At the r²SCAN level, Ag4Hf4ScY3 in Cm shows a heat of formation of -0.1 eV atom⁻¹.
At the rVV10 level, Al5P2As2Bi in R3m shows a heat of formation of -0.4 eV atom⁻¹.
According to RPA@r2SCAN, AlB2-type TiB2 in P6/mmm has a heat of formation of -1.0 eV atom⁻¹. Experiment gives it a formation enthalpy of -323.8 kJ/mol (298 K).
At the HSE06 level, Hg6S5Se in Pmm2 shows a heat of formation of -0.2 eV atom⁻¹.
According to HSE06+D3(BJ), PtSnTiS6 in R3 has a heat of formation of -0.8 eV atom⁻¹.
At the HSE06 level, Ni8PtPdCo2 in C2/m shows a heat of formation of -0.2 eV atom⁻¹.
According to PET-OMat-S (machine-learned potential), Al2In2PAs3 in C2/m has a heat of formation of -0.1 eV atom⁻¹.
At the HSE06 level, bismuth(III) phosphate in Cmcm (remark: doubtful: it includes the strain energy of another functional's geometry) shows a heat of formation of -2.0 eV atom⁻¹. Experimentally, BiPO4 (monoclinic, P21/c) has a formation enthalpy of -1173 kJ/mol, or -2.026 eV/atom.
According to r²SCAN, VZrTaN3 in P-6 has a heat of formation of -1.3 eV atom⁻¹.
At the vdW-DF-cx level, AuCu in Pm-3m shows a heat of formation of 0.0 eV atom⁻¹. When AuCu (phase not stated) is measured, the formation enthalpy is -4.46 kcal/mol (298.15 K).
At the r2SCAN+rVV10 level, ZnV2Ga4 in I4/mmm shows a heat of formation of -0.1 eV atom⁻¹.
According to r2SCAN+rVV10, indium(III) sulfide in R-3m has a heat of formation of -0.8 eV atom⁻¹. When In2S3 (I41/amd) is measured, the formation enthalpy is -82.8 kcal/mol (Knudsen mass spectrometry).
At the r²SCAN level, Sr5BaS2Se4 in Cm shows a heat of formation of -2.4 eV atom⁻¹.
According to r²SCAN, La2NiAg in P4/mmm has a heat of formation of -0.2 eV atom⁻¹.
According to PET-OMAD-S (machine-learned potential), CuPt2Zr in I4/mmm has a heat of formation of -0.8 eV atom⁻¹.
According to RPA@r2SCAN, Ni2YCa in P4/mmm has a heat of formation of -0.1 eV atom⁻¹.
At the HSE06 level, Al3Hg3Sb3SO2 in Cm shows a heat of formation of -0.5 eV atom⁻¹.
According to PBEsol, Lu4C2SbAs in P-6m2 has a heat of formation of -0.8 eV atom⁻¹.
According to PBEsol, Li2IrIn in F-43m has a heat of formation of -0.2 eV atom⁻¹.
At the OFR2 level, Ni3Sb in Pm-3m shows a heat of formation of -0.1 eV atom⁻¹. As measured, Ni3Sb (δ, Pmmn) has a formation enthalpy of -75.3 kJ/mol, or -0.195 eV/atom.
According to PBEsol, AlBiSe2 in C2/c has a heat of formation of -0.6 eV atom⁻¹.
According to r²SCAN, HfK2BrI5 in I4mm has a heat of formation of -1.6 eV atom⁻¹.
According to PBEsol, GaInPSb in R3m has a heat of formation of -0.1 eV atom⁻¹.
According to PBEsol, Ca2Pt3Cu in R-3m has a heat of formation of -0.8 eV atom⁻¹.